Simulation summary

CuLi₃Cl₄ [R3m]
functional: vdW-DF2
min. optical phonon freq. at Γ (imag. as negative): 37.34 1/cm

Fe₂O₅ [C2/m]
functional: PBEsol
remark: not the ground state
min. optical phonon freq. at Γ (imag. as negative): 177.7 1/cm

Al₂Ga₂In₃Sb₇ [I4̄m2]
functional: r²SCAN
min. optical phonon freq. at Γ (imag. as negative): 31.90 1/cm

ordered Cs₀.₅Rb₀.₅AgS [P4mm]
functional: PBEsol
min. optical phonon freq. at Γ (imag. as negative): 48.42 1/cm

AgBa₂As [R3̄m]
functional: HSE06
min. optical phonon freq. at Γ (imag. as negative): 49.39 1/cm

Ti3In [I4/mmm], +2% uniaxial strain along [001], other dimensions held
functional: PBEsol
min. optical phonon freq. at Γ (imag. as negative): 127.7 1/cm

CuPN2 [I-42d], -1.2% uniaxial strain along [001]
functional: PBEsol
min. optical phonon freq. at Γ (imag. as negative): 117.3 1/cm
orientationally averaged electronic relative permittivity εr,∞: 6.848
directionally averaged long-wavelength refractive index: 2.617
optical anisotropy Δn (ne − no): -0.045

ordered In₀.₄Al₀.₆As [I4̄m2], in the unit cell of Ga₂Al₃As₅
functional: r²SCAN
min. optical phonon freq. at Γ (imag. as negative): 37.25 1/cm
orientationally averaged electronic relative permittivity εr,∞: 8.976
directionally averaged long-wavelength refractive index: 2.996

Al₂CaS₄ [R3̄m], [11̄00], [0001] shear strain component = +1.5%
functional: vdW-DF3-opt2
min. optical phonon freq. at Γ (imag. as negative): 54.93 1/cm

ordered Be₂Zr₀.₅Ti₀.₅ [Immm], biaxially strained by -0.5% in the (001) plane
functional: HSE06
min. optical phonon freq. at Γ (imag. as negative): 105.8 1/cm

H3SBr [R3m], +3% uniaxial strain along [1-100]
functional: BEEF-vdW
remark: doubtful: it relaxed to a cell whose proportions differ from the given one's by over 8%
min. optical phonon freq. at Γ (imag. as negative): 86.41 1/cm

ordered Mg₀.₂₅Cd₀.₅Hg₀.₂₅Se [I4̄2m], biaxially strained by -2.4% in the (001) plane
functional: PET-MAD-S 1.6 (machine-learned potential)
min. optical phonon freq. at Γ (imag. as negative): 32.87 1/cm

Cd₂BeSe₃ [P3m1]
functional: PET-OMat-S+D3(BJ) (machine-learned potential)
min. optical phonon freq. at Γ (imag. as negative): 22.43 1/cm

LaHI₂ [R3m]
functional: PET-MAD-S 1.6+D3(BJ) (machine-learned potential)
min. optical phonon freq. at Γ (imag. as negative): 68.29 1/cm

Fe3Al [Fm-3m], +3.6% biaxial strain in the (111) plane
functional: HSE06
min. optical phonon freq. at Γ (imag. as negative): 188.1 1/cm

ordered In₀.₇₅Ga₀.₂₅As₀.₇₅Sb₀.₂₅ [Pmm2]
functional: LDA
min. optical phonon freq. at Γ (imag. as negative): 39.71 1/cm